DFT results

At the r2SCAN meta-GGA level, In substituting for Mg in MgO2 in Pa-3 (25% In) shows a M_tot per cell of 1 μB and a largest on-site spin moment of 0.479 μB.

According to WC, the (110) face of aluminium tetraoxycarbide in #36 (film thickness 9.6 Å) (remark: doubtful: it includes the strain energy of another functional's geometry) has a specific surface energy of 2.47 J/m2.

According to SCAN+rVV10, La₃NTeSe in #11 has a calculated band-gap energy of 0.00 eV.

At the r2SCAN meta-GGA level, a Cu dopant on an Ag site (Cu_Ag) in CaAg₂In₅ in #71 (on 1 of 6 sublattice sites) shows an energy of substitution of 0.08 eV.

At the DFT (PBEsol) level, Ni₃InAl₂ in #123 shows a lowest ω_opt(Γ) (< 0 if imaginary) of 105.5 cm-1.

According to r2SCAN+D3(BJ), the (001) face of PtPd₂Cu in #63 (film thickness 7.6 Å) has a specific surface energy of 2.28 J/m2.

According to HSEsol, the (100) face of Hg₂SiS₄ in #121 (film thickness 8.7 Å) (remark: doubtful: it includes the strain energy of another functional's geometry) has a specific surface energy of 0.19 J/m2.

At the DFT-LDA level, a neutral Ge monovacancy (V_Ge) in Rh₂ZnGe in #225 (32-atom supercell, elemental reference states) (remark: doubtful: it includes the strain energy of another functional's geometry) shows a defect formation enthalpy ΔHf of 1.47 eV.

At the HSE06 hybrid DFT level, the (110) face of MgTiZn₂ in #225 (film thickness 6.7 Å) shows an E_vac − EF of 4.41 eV.

According to SG4, the (100) face of Ag₂GeS₂Te in #44 (film thickness 8.3 Å) has a VBM depth below vacuum of 5.34 eV.

At the SCAN+rVV10 level, Ca₃Au₄Sn in #166 shows a near-Fermi-level density of states (DOS, window half-width ≈ 0.4 eV) of 0.372 states/eV per atom.

At the r2SCAN+SOC level, a Zr dopant on a Ti site (Zr_Ti) in Ti₂Ga in #139 (on 1 of 18 sublattice sites) (remark: doubtful: it includes the strain energy of another functional's geometry) shows an energy of substitution of 0.30 eV.